Computed values

Q: What does DFT (PBE) give for W substituting for V in rutile VO2 (P42/mnm) (25% W)?
A: The density of states within about 0.4 eV of the Fermi energy is 0.664 states/eV per atom.

Q: What does MS2 give for TiW₄Ru₅ (P4/mmm)?
A: The density of states within about 0.4 eV of the Fermi energy is 0.822 states/eV per atom.

Q: What does r2SCAN meta-GGA give for the point defect Vac_Hf⁰ (next to 3 C and 3 N) in Hf₂ZrCN₂ (P3m1) (24-atom supercell)?
A: The density of states within about 0.4 eV of the Fermi energy is 0.153 states/eV per atom.

Q: What does DFT (PBE) give for the point defect Zn_Au in A15 Ta₃Au (12.5% Zn doping)?
A: The density of states within about 0.4 eV of the Fermi energy is 1.022 states/eV per atom.

Q: What does DFT (PBE) give for the point defect Vac_Nb⁰ in MoNbS₄ (P-6m2) (24-atom simulation cell, -1.2% equibiaxial strain parallel to (0001))?
A: The density of states within about 0.4 eV of the Fermi energy is 0.266 states/eV per atom.

Task: estimate the r2SCAN meta-GGA result for Sn substituting for Ta (site 2 of 2) in Ta3NbC4 (Cmmm) (1 in 12).
Answer: density of states within about 0.4 eV of the Fermi energy 0.312 states/eV per atom

Q: What does DFT-LDA give for a neutral Ti interstitial in Ti3Mo3C2P4 (P-3m1) (48-atom cell)?
A: The density of states within about 0.4 eV of the Fermi energy is 0.433 states/eV per atom.

Q: What does DFT-LDA give for Si substituting for B in InAl2BSb4 (R3m) (1 in 4)?
A: The density of states within about 0.4 eV of the Fermi energy is 0.116 states/eV per atom.

Q: What does r2SCAN meta-GGA give for Hf₂MoWO₁₀ (Cm) (remark: doubtful: the average over energy may be far from the value at the Fermi level itself, and can even change the other way)?
A: The density of states within about 0.4 eV of the Fermi energy is 0.015 states/eV per atom.

Task: estimate the LAK result for Ga substituting for Al in SrAlSi (P-6m2) (1 in 8).
Answer: density of states within about 0.4 eV of the Fermi energy 0.346 states/eV per atom

Task: estimate the DFT (PBEsol) result for Hf4ZrN5 (Immm).
Answer: density of states within about 0.4 eV of the Fermi energy 0.291 states/eV per atom

Q: What does DFT (PBEsol) give for Bi substituting for S (site 4 of 4) in Sn4S5TeSe2 (Cm) (1 in 10)?
A: The density of states within about 0.4 eV of the Fermi energy is 0.230 states/eV per atom.

Q: What does DFT (PBE) give for the point defect F_O (site 2 of 2) in CaCo₄O₈ (R-3m) (substitution level 1/16) (remark: doubtful)?
A: The density of states within about 0.4 eV of the Fermi energy is 0.480 states/eV per atom and the spin polarization ratio near the Fermi energy is -57.06 %.

Q: What does DFT-LDA give for B substituting for Ge (next to 4 Ge) in SnGe2 (P3m1) (1 in 16)?
A: The density of states within about 0.4 eV of the Fermi energy is 0.121 states/eV per atom.

Task: estimate the DFT (PBEsol) result for Ga2AlBSb4 (R3m).
Answer: density of states within about 0.4 eV of the Fermi energy 0.061 states/eV per atom

Task: estimate the rev-vdW-DF2 result for NbW₃S₈ (Cm).
Answer: density of states within about 0.4 eV of the Fermi energy 0.319 states/eV per atom

Q: What does PBEsol+SOC give for a (11-20)-oriented hcp zirconium surface (9.6 Å thick film)?
A: The density of states within about 0.4 eV of the Fermi energy is 1.442 states/eV per atom.

Q: What does DFT (PBEsol) give for the point defect Vac_Cd⁰ in YPtCd (I4mm) (27-atom supercell)?
A: The density of states within about 0.4 eV of the Fermi energy is 0.399 states/eV per atom.

Q: What does DFT (PBE) give for WSiC₂ (P3m1)?
A: The density of states within about 0.4 eV of the Fermi energy is 0.351 states/eV per atom.

Task: estimate the r2SCAN meta-GGA result for Ta₅NbN₃ (Cm).
Answer: density of states within about 0.4 eV of the Fermi energy 0.346 states/eV per atom

Q: What does DFT (PBE) give for As substituting for Ge in SnGe (F-43m) (25% As) (remark: doubtful)?
A: The density of states within about 0.4 eV of the Fermi energy is 0.271 states/eV per atom.

Task: estimate the r2SCAN meta-GGA result for a (11-20)-oriented NiAs-type chromium monotelluride surface (10.1 Å thick film).
Answer: density of states within about 0.4 eV of the Fermi energy 0.466 states/eV per atom, spin polarization ratio near the Fermi energy 58.59 % and largest on-site spin moment 3.686 μ_B

Q: What does vdW-DF-cx give for the point defect Teᵢ⁰ in Hf₄TaS₆Te₄ (P-3m1) (45-atom supercell)?
A: The density of states within about 0.4 eV of the Fermi energy is 0.427 states/eV per atom.

Q: What does r2SCAN meta-GGA give for the point defect P_As in ZrCuSiAs (P4/nmm) (substitution level 1/8)?
A: The density of states within about 0.4 eV of the Fermi energy is 0.166 states/eV per atom.

Task: estimate the r2SCAN+SOC result for IrCuAl₄ (R-3m).
Answer: density of states within about 0.4 eV of the Fermi energy 0.348 states/eV per atom

Task: estimate the DFT (PBE) result for the point defect N_C in Mo₃Al₂C (P4₁32) (substitution level 1/4).
Answer: density of states within about 0.4 eV of the Fermi energy 0.687 states/eV per atom

Q: What does LDA (VWN) give for rock-salt ZrC (Fm-3m)?
A: The density of states within about 0.4 eV of the Fermi energy is 0.167 states/eV per atom.

Q: What does DFT (PBE) give for a neutral C vacancy (site 2 of 3) in Ta3Nb2C5 (C2/m) (30-atom cell)?
A: The density of states within about 0.4 eV of the Fermi energy is 0.337 states/eV per atom.

Q: What does DFT-LDA give for the point defect Ag_Ni (next to 1 Ge, 6 Ni and 6 Si) in ordered NiGe₀.₂₅Si₀.₇₅ (R3) (substitution level 1/16)?
A: The density of states within about 0.4 eV of the Fermi energy is 0.444 states/eV per atom.

Q: What does r2SCAN meta-GGA give for a neutral C interstitial in Cu (Fm-3m) (27-atom cell)?
A: The density of states within about 0.4 eV of the Fermi energy is 0.306 states/eV per atom.

Task: estimate the DFT-LDA result for the point defect Va_Nb⁰ (site 1 of 2) in HfNb₂VC₄ (R3m) (32-atom supercell).
Answer: density of states within about 0.4 eV of the Fermi energy 0.348 states/eV per atom

Task: estimate the GFN1-xTB (tight binding) result for Ge substituting for B (next to 4 N) in B4N3As (Pmm2) (6.25% Ge).
Answer: density of states within about 0.4 eV of the Fermi energy 0.102 states/eV per atom